Compound  Space group  System  Functional  Remark  Quadrupole coupling eQVzz/h of ¹¹⁵In [MHz]
bixbyite In2O3  Ia-3  Mo on In's site next to interstitial F, charge 0, spin 1, on the In site with 6 O at a mean 2.19 Å, about C1 symmetry, nucleus: In with 6 O at 2.13 to 2.22 Å, 3.35 Å from the atom with the most spin  PBEsol on HSE06 geometries  the sign means little, as η is near 1  117